{"formula": "AuAgCu₂", "sg": "P4/mmm, No. 123", "xc": "DFT-HSE06", "bulk modulus [GPa]": 121}
{"formula": "Sr₃AlO₄F", "sg": "I4/mcm, No. 140", "xc": "DD-r²SCANH", "calculated band gap [eV]": 7.68}
{"formula": "YVOSe₂", "sg": "C2/m, No. 12", "case": "pressure: 5 GPa", "xc": "r²SCAN+D3(BJ)", "net moment [μB per atom]": 0.40}
{"formula": "ordered La₂Si₀.₅Ge₀.₅S", "sg": "I-4m2, No. 119", "xc": "DFT-PBEsol", "lowest optical phonon at the zone centre (negative if imaginary) [cm⁻¹]": 80.04}